Simulation summary

diamond cubic Si in Fd-3m, interstitial Ti, charge +1, spin 3/2, about Td symmetry, nucleus: Si with 4 Si at 2.35 to 2.42 Å and 1 Ti at 2.77 Å, 2.77 Å from the atom with the most spin, mean of 6 alike / DD-PBE0 on HSE06 geometries (remark: the isotropic part lacks core polarization) / isotropic hyperfine constant a(²⁹Si) 0.95 MHz / anisotropic ²⁹Si hyperfine constant b (A∥ = a + 2b) -3.34 MHz